DFT results

Formula & Space group & Theory & Average distance from the Os site to its 6 nearest neighbors [Å] \\
\hline
ZnOsO4 & P2/c & DFT (r2SCAN) & 1.928 \\